{"compound": "gas-phase ligand exchange Ti(CH3)2CpCl + Al(CH3)3 → Ti(CH3)3Cp + Al(CH3)2Cl", "method": "PW6B95-D3(BJ)//ωB97X-D3(BJ)", "remark": "not checked against measurements", "Δ_rH(298 K) [kJ/mol]": 34.0}
{"compound": "reaction AlH2(Me-amd)* → AlH(Me-amd)* + H* on Al/Cu-terminated η2-CuAl(001) (axes b < c < a)", "system": "Me-amd: N,N'-dimethylacetamidinate", "method": "rev-vdW-DF2", "remark": "this method missed its lab check; the barrier may be too low, as DFT didn't follow the whole path", "reaction barrier measured from the adsorbed reactant [eV]": 0.58, "transition-state energy relative to the gas-phase reactant [eV]": -1.78}
{"compound": "Ti2CN", "space_group": "#141", "system": "Ta diffusion by exchange with a vacancy, ordered compound, not a random alloy, X_Ti–V_Ti pair (X = migrating atom)", "method": "RPBE on r²SCAN geometries", "remark": "not checked against measurements; activation energies built on it missed their lab check", "activation energy for migration in the [100] direction [eV]": 4.65, "upper bound on the migration barrier for three-dimensional diffusion [eV]": 5.29, "peak energy of the highest impurity–vacancy exchange step, measured from the most strongly bound impurity–vacancy pair [eV]": 4.65}
{"compound": "an adatom of Pt on free-standing monolayer 1T-SnSe2", "method": "r²SCAN+rVV10", "most stable charge state for E_F at midgap [e]": 0.00}
{"compound": "monoclinic ZrO2", "system": "Pb on the Zr site (Pb_Zr), charge +1, spin 1/2, about C1 symmetry, nucleus: Zr with 7 O at 2.06 to 2.28 Å, 2.13 Å from the atom with the most spin", "method": "PBEsol on HSE06 geometries", "remark": "the isotropic part is numerically unsure by about 3 MHz; the isotropic part lacks core polarization", "isotropic hyperfine parameter a for zirconium-91 [MHz]": 6.34}
{"compound": "O vacancy with one H inside, in amorphous InSiO (cation ratio In:Si = 5:1)", "system": "site mean", "method": "HSE06 (relaxed in HSE06) + transition-state theory with r²SCAN prefactors", "remark": "a learned potential made the glass; not checked against measurements; in r2SCAN it would probably ionise first at some sites", "log10 of the hop rate (s⁻¹) for the lowest-barrier jump of metal-bound H to form a hydroxyl, charge state +1, 100 °C": -1.8, "log10 of the hop rate (s⁻¹) for the lowest-barrier jump of metal-bound H to form a hydroxyl, charge state +1, 250 °C": 2.4, "log10 of the hop rate (s⁻¹) for the lowest-barrier jump of metal-bound H to form a hydroxyl, charge state +1, 400 °C": 4.8}
{"compound": "a-Ga-Zn-O (cation ratio Ga:Zn = 2:1)", "system": "O atom (of a hydroxyl; neighbours Ga at 1.88 Å (which has 5 O), Zn at 1.90 Å (4 O); H at 0.989 Å; 0.99 Å from the defect) at interstitial H (charge +1; as a hydroxyl; nearest metals Ga at 2.4 Å, Zn at 2.5 Å, Zn at 2.6 Å, Ga at 2.7 Å and Ga at 3.0 Å), 1 eV line broadening, absolute energy scale set by the measured peak of ZnO", "method": "LAK with a full core hole on r²SCAN geometries", "remark": "not checked against measurements; a learned potential made the glass; includes a lasting rearrangement of the glass", "O K-edge absorption cross section at the 1st of 2 peaks [Mb]": 1.28, "O K-edge XAS peak cross-section (peak 2 of 2) [Mb]": 0.77}
{"compound": "chlorinated monoclinic HfO2(-111), with 9.2 Cl per nm²", "system": "ligand transfer Cl* + CF3COOH → CF3COO* + HCl, which hands CF3COO to a top Hf atom (originally bonded to 4 O and 3 Cl), 1.31 nm² cell", "method": "r²SCAN+rVV10", "remark": "not checked against measurements; includes the strain of a crowded layer", "energy of adsorption before the reaction step (negative if bound) [eV]": -0.53, "reaction energy with the surface in its lowest-energy configuration found, separated reactants to separated products [eV]": -0.49}
{"compound": "AlN", "system": "Mg-H pair (Mg_Al–H_i), Cs geometry, charge q = 0", "method": "PBEsol at r²SCAN's lattice", "length of the defect's H-N bond [Å]": 1.050, "d(H···N) from the defect H to the closest acceptor it faces [Å]": 2.153}
{"compound": "reaction Ru(CH2CHCHCH2)(PhEt)* → Ru(CH2CHCHCH)(PhEt)* + H* on Ru(10-15) precovered with 5.9 O per nm²", "system": "1.69 nm² cell, PhEt: ethylbenzene", "method": "r²SCAN+rVV10//rev-vdW-DF2", "remark": "the same calculation in rev-vdW-DF2 missed its lab check on clean surfaces' barriers; the layer rearranges into a higher form than its reference, and a lower one may exist; the search may have missed a lower arrangement of the layer", "reaction barrier measured from the adsorbed reactant [eV]": 0.43, "transition-state energy relative to the gas-phase reactant [eV]": -2.88}
{"compound": "amorphous Al2O3 on amorphous InGaZn4O7", "system": "In on Al's site (charge 0; 2.1 Å into the amorphous Al2O3 from the interface; nearest its centre are In at 0.0 Å, O at 2.0 Å and O at 2.0 Å) in a stack", "method": "PBEsol on HSE06 geometries", "remark": "atoms' shifts narrowly missed their lab check; one small model of the interface", "initial-state O 1s BE shift due to the defect for the atom with the 3rd highest of 3 distinct values 2.0 Å from its center [eV]": -0.06, "initial-state ΔBE(O 1s) due to the defect (single atom, 2nd highest ΔBE of 3 site types 2.0 Å from defect center) [eV]": 0.04, "initial-state contribution to the defect-induced O 1s binding-energy shift ΔE_B of an individual atom 2.0 Å from the defect center (algebraically largest of 3 distinct shifts at that distance) [eV]": 0.21, "initial-state O 1s binding energy shift due to the defect, for a single atom 2.1 Å from the defect centre [eV]": 0.03, "initial-state O 1s binding energy shift due to the defect, for a single atom 2.3 Å from the defect centre [eV]": 0.50, "initial-state Al 2p binding energy shift due to the defect, for a single atom 2.9 Å from the defect centre [eV]": 0.10}
{"compound": "the reaction MoH2Cp2* + O* → MoH2(cyclo[CCHCHCHCH])(Cp)* + OH* on Mo(321) precovered with 10.8 O per nm²", "system": "1.67 nm² cell", "method": "rev-vdW-DF2", "remark": "the barrier may be far too high, as the path may not begin at the reactant's lowest pose", "d(C–H) at the transition state for the bond being cleaved [Å]": 1.54, "hydrogen-oxygen distance in the activated complex (bond being formed) [Å]": 1.25, "imaginary frequency of the transition state (magnitude, rigid slab) [cm⁻¹]": 1519, "net adsorbate charge at the transition state from Bader analysis [e]": -1.86, "E_ZPE(TS) − E_ZPE(IS) [eV]": -0.11}
{"compound": "S-substituted SiGe (F-43m, Si-site dopant fraction 6.25%, dopant concentration 1.5×10²¹ cm⁻³)", "system": "ordered alloy at its undoped r2SCAN lattice constants, regularly spaced neutral dopants with local -43m symmetry, without spin-orbit effects", "method": "TASK on r²SCAN geometries", "remark": "not checked against measurements; another form is close in energy, and other methods may prefer it; its carriers are neither clearly free nor bound; the conduction band edge is ill-defined", "E(lowest split CBM level, doped) − E_CBM(undoped) [eV]": -0.419, "spectral weight carried by the lowest level arising from the conduction-band-edge splitting [%]": 50, "ΔE of the second-lowest split CBM level (doped minus undoped) [eV]": 0.144, "spectral weight of the second-lowest level of the split conduction band edge [%]": 39, "shift ΔE of the third-lowest CBM-derived level upon doping [eV]": 0.770, "spectral weight of the third-lowest level of the split bottom of the conduction band [%]": 8}
{"compound": "SiH2Cl adsorbed on Si-terminated tetragonal MoSi2(112) precovered with 3.6 (Cp) per nm²", "system": "1.65 nm² cell", "method": "optB88-vdW//rev-vdW-DF2", "remark": "the same calculation in rev-vdW-DF2 missed its lab check on clean surfaces; an adsorbed state may be short-lived; the search may have missed a lower arrangement of the layer; the clean surface's cell may differ in width", "E_ads − E_ads(clean surface), positive if weaker [eV]": 0.80}
{"compound": "reaction CoCp(CO)2(g) + 6 H2O2(g) → Co(s) + 7 CO2(g) + 17/2 H2(g)", "method": "ωB97M-V with measured sublimation enthalpies", "remark": "this method missed its lab check", "Δ_rH(298 K) [eV]": -18.84}
{"compound": "argutite (GeO2)", "system": "Co on the Ge site (Co_Ge), charge -2, spin 3/2, about D2h symmetry, nucleus: O with 3 Ge at 1.87 to 1.90 Å, 4.46 Å from the atom with the most spin, mean of 8 alike", "method": "HSE06", "Fermi contact hyperfine coupling a_iso of ¹⁷O [MHz]": -0.54, "axial component of the ¹⁷O hyperfine tensor, (A∥ − A_iso)/2 [MHz]": -0.21, "¹⁷O quadrupole coupling constant [MHz]": 8.08, "EFG asymmetry parameter η": 0.18, "∫(ρ↑ − ρ↓) dV over the atom's Voronoi cell [electrons]": 0.002, "atomic p spin population ρ_p (PAW sphere) [electrons]": 0.001}
{"compound": "cubic BN", "system": "Mg-H pair (Mg_B–H_i), charge +1, spin 1/2, about Cs symmetry, nucleus: H with 1 N at 1.00 Å, part of the defect, 3.92 Å from the atom with the most spin", "method": "PBEsol on HSE06 geometries", "remark": "probably depends on the cell's size", "¹H isotropic hyperfine coupling constant [MHz]": -0.71, "T(¹H) (A∥ = A_iso + 2T) [MHz]": 0.56, "∫(ρ↑ − ρ↓) dV over the atom's Voronoi cell [electrons]": 0.000}
{"compound": "Si2N2O", "space_group": "#36", "system": "Cu on the Si site (Cu_Si), total spin moment of 3 μB in the 0 charge state and 2 μB in the -1 charge state", "method": "r²SCAN", "remark": "such values missed their lab check", "emission linewidth at 0 K for electron capture by the 0 charge state [eV]": 0.49}
{"compound": "WN", "space_group": "Pm-3m", "system": "interstitial Ca", "method": "RPBE on r²SCAN geometries", "remark": "not checked against measurements", "solution energy of Ca relative to bulk Ca [eV]": 1.15}
{"compound": "α-cristobalite SiO2(101) with 4.9 single silanols per nm²", "system": "band of the bend of OH bonded to Si (mixed with the Si-O stretch of OH bonded to Si; motion of the slab's own bonds; the higher in wavenumber of 2 such; one mode per cell) at the reacting site before the step O-SiMe3* + [AlMe2(OiPr)]2 → O-Al2Me3(OiPr)2* + SiMe4 (earlier: SiMe3(NMe2) binds at O-H and loses NMe2 as HNMe2), 1.6 nm² cell", "method": "r²SCAN+rVV10", "remark": "not checked against measurements", "infrared intensity I_⊥ (per cell, field perpendicular to the surface plane) [km/mol]": 0.4}
{"compound": "amorphous oxide with a metal composition of In:Ga:Zn = 5:1:3", "system": "O atom (neighbours Ga at 1.85 Å (which has 4 O), Zn at 2.04 Å (4 O), In at 2.11 Å (5 O), Zn at 2.26 Å (4 O); 3.52 Å from the defect) at an O vacancy (charge +2; the missing O was bonded to 1 In, 1 Ga and 1 Zn; nearest metals Ga at 1.8 Å, Zn at 2.1 Å, In at 2.4 Å, Zn at 3.3 Å and In at 3.4 Å)", "method": "r²SCAN with a full core hole", "remark": "such values missed their lab check; a learned potential made the glass", "O K-edge absorption onset shift relative to the same atom without the defect [eV]": 0.56, "O K-edge XAS centroid shift vs. the same atom in the defect-free structure [eV]": -0.45}
{"compound": "gaseous BI", "system": "name: boron monoiodide", "method": "G0W0@ωB97X-D3(BJ)//ωB97X-D3(BJ)", "remark": "not checked against measurements", "binding energy of the occupied level numbered 4 from the HOMO, degenerate sets counted once [eV]": 22.3}
{"compound": "Al(CH3CH(CH2)CH3)(EtCp)* → Al(CH3CH(CH2)CH3)* + (EtCp)* at the Al/Ru-terminated RuAl(110) surface", "method": "harmonic transition-state theory on RPBE//rev-vdW-DF2", "log10 k_b (s⁻¹ per site, unit coverages) at 300 °C": 7.2}
{"compound": "a-In-Zn-O (cation ratio In:Zn = 1:3)", "system": "Zn atom (bonded to 5 O; 3.69 Å from the defect) at an O vacancy (charge 0; the missing O was bonded to 1 In and 3 Zn; nearest metals In at 1.7 Å, Zn at 1.8 Å, Zn at 2.1 Å, Zn at 2.5 Å and In at 3.3 Å)", "method": "r²SCAN", "remark": "not checked against measurements; a learned potential made the glass; it may ionize in a larger cell; with the core hole its sign may differ", "initial-state chemical shift of the Zn 1s binding energy from its mean in the defect-free film [eV]": -0.23, "initial-state Zn 1s core-level shift (CLS) from the same atom's binding energy in the pristine structure [eV]": -0.08}